Simulation summary

* SiI3OCH3 surface species on a NbSi2(10-12) slab with silicon termination: rev-vdW-DF2 shortest bond from adsorbate I to surface Nb 3.06 Å, C-H bond length within the adsorbate 1.10 Å, C-O bond length within the adsorbate 1.44 Å, O-Si bond length within the adsorbate 1.64 Å, longest Si-I bond length within the adsorbate 2.55 Å